1. GeTa2C2Sn [I-4m2]: DFT (PBEsol) formation energy 0.71 eV per atom